Calculated properties

HSE06 predicts that the neutral V_Ti defect (next to 1 F and 5 O) in Ti4Pb2O9F2 (space group C2/m) (34-atom cell, from the pure elements) (remark: doubtful: it includes the strain energy of another functional's geometry) has a defect formation energy of 15.4 eV. r²SCAN predicts that the neutral Al_In defect in Al2GaIn2N5 (space group I-4m2) (50-atom cell) has a mean outward shift of the defect site's first shell of neighbours of -0.219 Å and a largest shift of a host atom of 0.231 Å. r²SCAN gives the (010) surface of Nb2AlTiC4 (space group C2/m) (7.7 Å film) a density of states within about 0.2 eV of the Fermi level of 0.316 states/eV per atom. PBEsol predicts that the neutral Al_Sb defect (site 1 of 6) in ordered Ga0.5Al0.5Sb (space group Pmm2) (24-atom cell, from the pure elements) (remark: doubtful) has a defect formation energy of 1.9 eV. r²SCAN gives a (001) film of SnCu3 (about 10 Å thick) a work function of 4.4 eV. MACE-MPA-0 (machine-learned potential) predicts that HfBaAs2O8 (space group C2/m) has a bulk modulus of 52 GPa. PBEsol gives the neutral Zr_Ba defect in RuZrBa2O6 (space group Fm-3m) (30-atom cell) a density of states within about 0.4 eV of the Fermi level of 0.340 states/eV per atom, a spin polarisation near the Fermi level of -64.01 %, a net spin moment of the cell of 4 μB and a largest spin moment on one atom of 0.959 μB. PBEsol gives the neutral V_Ta defect (site 1 of 2) in TaTiCrC3 (space group Cm) (24-atom cell) a mean outward shift of the defect site's first shell of neighbours of -0.011 Å and a largest shift of a host atom of 0.219 Å. HISS gives GaPt3La2Si4 (space group P-4m2) a density of states within about 0.4 eV of the Fermi level of 0.253 states/eV per atom. PBEsol gives the (010) surface of NbHf2VC4 (space group C2/m) (4.7 Å film) a density of states within about 0.2 eV of the Fermi level of 0.533 states/eV per atom. HSE06 predicts that the Fe_Al defect in monoclinic NbAlO4 (12.5% Fe) has a lattice constant a of 12.16 Å, a lattice constant b of 3.771 Å, a lattice constant c of 6.482 Å, a mean distance from the doped site to its 6 nearest neighbours of 1.997 Å and a change in volume per atom of 1.108 %. HSE12 predicts that the (11-20) surface of AlIn3N3P (space group P3m1) (3.5 Å film) has a calculated band gap of 2.8 eV.